Task: estimate the r2SCAN result for O on N's site next to S on N's site in wurtzite GaN (P63mc).
Answer: metastable transition level above valence band (+1/0) 2.38 eV

Q: What does r2SCAN give for a rhombohedral CaHf$_4$S$_8$(0001) slab (R$\bar{3}$m) (terminated by a half layer of Ca over 4 S)?
A: The surface energy is 0.37 J/m2.

Q: What does r2SCAN with HSE06 band edges give for As incorporated on the Te sublattice (As$_{\mathrm{Te}}$) in hexagonal Ba$_3$Te$_2$O$_9$ (P6$_3$/mmc)?
A: The emission width at 300 K (electron capture at charge 0) is 0.69 eV.

Task: estimate the HSE06 result for a rhombohedral Bi$_2$NiGaO$_6$(0001) slab (R3) (terminated by Ga over 3 O, from the bulk band edges).
Answer: ionization potential 5.46 eV

Q: What does r2SCAN give for a monoclinic Pt$_3$Ge(11$\bar{1}$) slab (C2/m) (terminated by Pt over PtGe)?
A: The surface energy is 1.44 J/m2.

Task: estimate the r2SCAN with HSE06 band edges result for F incorporated on the O sublattice (F$_{\mathrm{O}}$) in orthorhombic BiInO$_3$ (Pna2$_1$) (4a site at (0.17, 0.16, 0.23)).
Answer: zero phonon line (hole capture at charge 0) 3.27 eV, relaxation energy (hole capture at charge 0) 1.28 eV, mean phonon energy (hole capture at charge 0) 40 meV, lower bound on the Huang Rhys factor (hole capture at charge 0) 32.3, classical barrier to nonradiative capture (hole capture at charge 0) 0.78 eV and emission peak if radiative (hole capture at charge 0) 2.00 eV

Task: estimate the r2SCAN on a learned potential's paths result for Ga vacancy hopping in tetragonal ScTi$_2$Ga$_4$ (I4/mmm) (path: the easiest that leads in all three directions).
Answer: migration barrier in all three directions 0.81 eV

Q: What does HSE06 give for a tetragonal Li$_2$SrGeS$_4$(101) slab (I$\bar{4}$2m) (terminated by a half layer of Sr over S, from the bulk band edges)?
A: The electron affinity is 1.94 eV.

Q: What does r2SCAN with HSE06 band edges give for Al incorporated on the Mg sublattice (Al$_{\mathrm{Mg}}$) in monoclinic Mg$_5$ZnO$_6$ (C2/m) (2a site, fractional coordinates 0, 0, 0, growth limit where the defect forms most readily)?
A: The formation energy with Fermi level at valence band top (charge +1) is -2.51 eV and the formation energy with Fermi level at valence band top (charge 0) is 2.95 eV.

Q: What does r2SCAN with HSE06 band edges give for an Y vacancy (V$_{\mathrm{Y}}$) in monoclinic Y$_4$C$_7$ (P2$_1$/c) (Wyckoff position 4e (0.12, 0.04, 0.38), at the chemical potential limit most favorable to the defect)?
A: The formation energy with Fermi level at valence band top (charge 0) is 6.17 eV, the formation energy with Fermi level at valence band top (charge -1) is 6.17 eV, the formation energy with Fermi level at valence band top (charge -2) is 6.21 eV and the formation energy with Fermi level at valence band top (charge -3) is 6.28 eV.

Q: What does HSE06 give for a trigonal RbScCr$_2$O$_8$(10$\bar{1}$2) slab (P$\bar{3}$m1) (terminated by O over O and CrO$_2$, from the bulk band edges)?
A: The electron affinity is 4.93 eV.

Task: estimate the r2SCAN result for Sb as a dilute alloying solute in orthorhombic Y$_3$Cu$_4$Ge$_4$ (Immm) (remark: it replaces Ge; with a chemical potential of -0.69 eV for the replaced atom).
Answer: heat of solution from its element -0.78 eV

Q: What does r2SCAN+rVV10 give for monoclinic NbWS$_4$ (Pm)?
A: The layer strain when freed is 0.0 %, the layer spacing in the crystal is 6.07 Å and the shortest contact between layers is 3.50 Å.

Task: estimate the r2SCAN result for a disordered solid solution of La$_3$Ir$_{0.875}$Ta$_{0.125}$O$_7$ (Cmcm).
Answer: mean sizes of spin moments in atomic spheres (Ir) 0.79 μB and mean sizes of spin moments in atomic spheres (O) 0.07 μB

Q: What does HSE06 give for the Sc–Cu complex (Sc$_{\mathrm{Hf}}$–Cu$_{\mathrm{i}}$) in monoclinic HfO$_2$ (remark: shallow levels aren't counted)?
A: The highest stable charge is 2 e and the lowest stable charge is -2 e.

Task: estimate the HSE06 result for Ge on Al's site next to O on N's site in wurtzite AlN (P63mc).
Answer: metastable transition level above valence band (+2/+1) 3.14 eV, metastable transition level below conduction band (+2/+1) 2.46 eV, metastable transition level above valence band (+1/0) 2.99 eV, metastable transition level below conduction band (+1/0) 2.61 eV, metastable transition level above valence band (0/-1) 5.50 eV and metastable transition level below conduction band (0/-1) 0.10 eV

Q: What does r2SCAN+rVV10 give for a monoclinic PaCl$_5$(110) slab (C2/c) (terminated by Cl over Cl and Cl, from the bulk band edges)?
A: The electron affinity is 5.67 eV.

Task: estimate the r2SCAN result for an orthorhombic MgVO$_3$(101) slab (Cmcm) (terminated by MgVO$_3$ over MgVO$_3$, from the bulk band edges).
Answer: electron affinity 2.61 eV

Q: What does r2SCAN give for Mn as a dilute alloying solute in silver subfluoride (Ag$_2$F) (P$\bar{3}$m1) (remark: it replaces Ag; with a chemical potential of -0.2 eV for the replaced atom)?
A: The heat of solution from its element is -1.57 eV.

Q: What does r2SCAN+rVV10 give for hexagonal VSe$_2$ (P6$_3$/mmc)?
A: The exfoliation energy is 21.4 meV/Å², the exfoliation energy is 69 meV/atom, the layer ionisation energy is 5.92 eV, the layer electron affinity is 5.27 eV and the layer net moment is 1 μB per formula unit.

Task: estimate the r2SCAN result for a trigonal Sr$_3$HfTi$_2$O$_9$(10$\bar{1}$0) slab (P$\bar{3}$m1) (terminated by a half layer of O over SrTiO, 2 O and SrHfO).
Answer: tensile surface stress averaged over directions 0.9 N/m

Q: What does r2SCAN give for a rhombohedral RbYO$_2$(10$\bar{1}$4) slab (R$\bar{3}$m) (terminated by O over RbY)?
A: The surface energy is 0.59 J/m2.

Q: What does r2SCAN+rVV10 give for a neutral P vacancy (V$_{\mathrm{P}}$) in monoclinic Ba$_3$Sn$_2$P$_4$ (P2$_1$/c) (4e site (0.49, 0.2, 0.79), under P-rich conditions)?
A: The unrelaxed formation energy is 1.88 eV and the change of net moment is 1 μB.

Task: estimate the HSE06 result for a rhombohedral Sr$_3$GeN$_3$(0001) slab (R$\bar{3}$) (terminated by 3 Sr over Ge, from the bulk band edges).
Answer: ionization potential 2.92 eV

Q: What does HSE06 give for Ti on Al's site in AlSb (F-43m)?
A: The zero phonon line (hole capture at charge -1) is 1.01 eV, the relaxation energy (hole capture at charge -1) is 0.09 eV, the emission peak if radiative (hole capture at charge -1) is 0.92 eV and the emission width at 300 K (hole capture at charge -1) is 0.16 eV.

Q: What does r2SCAN+rVV10 give for the (010) surface of C2H4LiO5P (P21/c) (ending in H over Li)?
A: The outer atoms move out from slab middle (H) is 0.00 Å.

Q: What does r2SCAN give for an orthorhombic TiNiSi(001) slab (terminated by Ti over Si)?
A: The tensile surface stress averaged over directions is 2.6 N/m.

Q: What does PBE0 give for the Al–B complex (Al$_{\mathrm{Si}}$–B$_{\mathrm{Si}}$) in orthorhombic Si$_2$N$_2$O (Cmc2$_1$)?
A: The transition level above valence band (+1/0) is 0.45 eV, the transition level above valence band (0/-1) is 1.34 eV and the transition level above valence band (-1/-2) is 2.52 eV.

Q: What does r2SCAN+rVV10 with HSE06 band edges give for a Ba vacancy (V$_{\mathrm{Ba}}$) in orthorhombic BaY$_2$Te$_4$ (Pnma) (at the allowed chemical potentials that minimize its formation energy) (remark: further charges may be stable)?
A: The formation energy with Fermi level in mid gap is 0.57 eV.

Q: What does r2SCAN+rVV10 give for a monoclinic AgVP$_2$S$_6$(110) slab (P2/c) (terminated by a half layer of S over S, Ag, P, a half layer of S and S)?
A: The outer atoms move out from slab middle (S) is -0.08 Å.

Task: estimate the r2SCAN result for a tetragonal La$_2$ZnGa$_{10}$(100) slab (I4/mmm) (terminated by La$_2$ZnGa$_{10}$ over La$_2$ZnGa$_{10}$).
Answer: tensile surface stress averaged over directions 1.8 N/m

Task: estimate the HSE06 result for the C–Zn complex (C$_{\mathrm{O}}$–Zn$_{\mathrm{Ga}}$) in monoclinic Ga$_2$O$_3$ (remark: the host may rearrange around C_O–Zn_Ga(+5); C_O–Zn_Ga(+5) may not be converged).
Answer: transition level above valence band (+5/+3) 1.75 eV and transition level below conduction band (+5/+3) 2.44 eV